Computed values

(111)-oriented polar orthorhombic Hf₀.₅Zr₀.₅O₂ (space group Pca2_1) between short-circuited (0001)-oriented ruthenium electrodes, 8 cation planes thick, ordered alloy, hcp Ru strained to fit the film, abrupt single-domain model, polarization counted from cubic fluorite, planes counted from the interface that the polarization points away from
functional: r2SCAN+rVV10
remark: not checked against measurements
out-of-plane polar cation–anion displacement δz in cation plane 1: 0.16 angstrom
out-of-plane polar cation–anion displacement δz in cation plane 2: 0.18 angstrom
out-of-plane polar cation–anion displacement δz in cation plane 3: 0.18 angstrom
out-of-plane polar cation–anion displacement δz in cation plane 4: 0.18 angstrom
out-of-plane polar cation–anion displacement δz in cation plane 5: 0.18 angstrom
out-of-plane polar cation–anion displacement δz in cation plane 6: 0.18 angstrom

a shorted capacitor of polar (Pca21) Hf0.5Zr0.5O2 (001) between W(110) electrodes, 8 cation planes thick, ordered alloy, bcc W strained to fit the film, abrupt single-domain model, polarization counted from cubic fluorite, with Al in place of all the outermost cations and 1/2 O removed for each outermost cation at its top interface, polarized toward the top interface
functional: r2SCAN+rVV10
remark: not checked against measurements
polarisation along the film normal at mid-thickness as a proportion of its bulk value: 101 %

nonpolar layered hexagonal Al₀.₆₇Sc₀.₃₃N with its layers held flat and titanium substituting for 4.17% of the cations and carbon for 4.17% of the anions, fully relaxed, single Al₃₀Sc₁₆Ti₂C₂N₄₆ SQS
functional: r²SCAN
remark: not checked against measurements
lattice parameter a: 3.443 angstrom
unit-cell parameter c: 4.309 angstrom

pair of neutral Sc and Y atoms in vacuum, lowest electronic state found, relative to the separated-atom limit
functional: scalar-relativistic ωB97M-V
remark: not checked against measurements
potential energy of interaction with the atoms 2 Å apart: 1.319 eV
potential energy of interaction with the atoms 2.2 Å apart: 0.449 eV
potential energy of interaction with the atoms 2.4 Å apart: 0.060 eV